[DFT (r2SCAN)] cubic AlNi in Pm-3m, shear plane (112), shear direction [11-1], remaining stresses zero (remark: not checked against measurements; approximate; only a few wavevectors were tested): soft-phonon-limited theoretical strength (true stress) = 10.0 GPa, shear strain (engineering) at the first loss of stability = 13.8 %
[DFT-PBEsol] Co in Fm-3m, in tension along [110], other stresses relaxed (remark: not checked against measurements; approximate; only a few wavevectors were tested): soft-phonon-limited theoretical strength (true stress) = 11.9 GPa, tensile engineering strain at first instability = 5.5 %
[DFT (r2SCAN)] cubic CdTe in F-43m, stretched equally in all directions within (100), thickness unconstrained (remark: not checked against measurements; approximate; only a few wavevectors were tested): soft-phonon-limited theoretical strength (true stress) = 6.23 GPa, in-plane equibiaxial strain ΔL/L0 at which the lattice first becomes unstable = 19.9 %
[DFT (r2SCAN)] cubic BaO₃Sn in Pm-3m, cubic perovskite structure, stretched along [111] with the remaining stresses relaxed to zero (remark: not checked against measurements; approximate; only a few wavevectors were tested): soft-phonon-limited theoretical strength (true stress) = 21.3 GPa, tensile engineering strain at first instability = 10.2 %
[DFT (r2SCAN)] cubic Ag in Fm-3m, shear plane (110), shear direction [001], remaining stresses zero (remark: not checked against measurements; approximate; only a few wavevectors were tested): σ_true at first loss of stability (elastic instability) = 5.51 GPa, shear strain (engineering) at the first loss of stability = 14.2 %
[DFT (r2SCAN)] ZrN in Fm-3m, in uniaxial strain normal to (100), lateral lattice held (remark: not checked against measurements; approximate; only a few wavevectors were tested): soft-phonon-limited theoretical strength (true stress) = 31.2 GPa, tensile engineering strain at first instability = 10.7 %
[DFT (r2SCAN)] CoSi2 in Fm-3m, fluorite-type structure, in shear on (111) along [1-10], other stresses relaxed (remark: not checked against measurements; approximate; only a few wavevectors were tested): soft-phonon-limited theoretical strength (true stress) = 6.10 GPa, shear strain (engineering) at the first loss of stability = 10.9 %